| Formula | Space group | Method | Result |
|---|---|---|---|
| AgGaMn2S4 | Pmn2_1 | DFT (r2SCAN) | calculated density 4.01 g/cc; formation energy with respect to competing phases -1 meV per atom; cohesive energy 3.88 eV/atom |
| BaBe2Si2 | I4/mmm | DFT (PBE) | formation enthalpy -0.11 eV/atom |
| AuLuSi | P-6m2 | DFT (PBE) | formation enthalpy -0.76 eV/atom |
| CsCd2AlTe4 | C2221 | DFT (r2SCAN) | mean atomic volume 36.5 Å³ per atom |
| AlCsGeO4 | C2 | a learned potential, which relaxed it where DFT didn't | MLIP equilibrium volume V0 17.72 Å³ per atom; MLFF formation energy at the MLFF-optimized geometry -2.525 eV/atom; energy above the hull after geometry optimization with a machine-learning force field alone 112 meV per atom |
| AgHgSI | Pna21 | r²SCAN+rVV10 | computed band gap Eg 1.80 eV |
| AuBaI | Pnma | r²SCAN+rVV10 | mean atomic volume 35.0 Å³ per atom |
| IK3Na2Se4 | R3m | derived from HSE06 under pressure (with r²SCAN+rVV10's cells and pressures) | abs(∂Eg/∂ln V) (HSE06) 0.00 eV |
| F6Ni2Pb | Fm-3m | r²SCAN+U | computed band gap Eg 4.44 eV |
| Al2CoGeTh | I4mm | DFT (r2SCAN) | calculated density 7.64 g/cc; formation energy with respect to competing phases 29 meV per atom; cohesive energy 4.94 eV/atom; density of states at the Fermi level 0.31 per eV per atom |
| Ca4NiO5 | R-3m | DFT (r2SCAN) | formation enthalpy -2.77 eV/atom |
| RbGaBr4 | I41/a | r²SCAN+rVV10 | net magnetization 0.00 Bohr magnetons per atom |
| Cl6CrInK2 | R-3m | r²SCAN+U | formation enthalpy -1.64 eV/atom |
| ClIrTe | P3m1 | DFT (r2SCAN) | calculated density 7.75 g/cc; formation energy with respect to competing phases 41 meV per atom; cohesive energy 4.02 eV/atom |
| BaNO3Re | Pnma | hybrid DFT (HSE06) | computed band gap Eg 4.80 eV |
| Gd2NiRh | Fm-3m | DFT (r2SCAN) | formation enthalpy -0.51 eV/atom |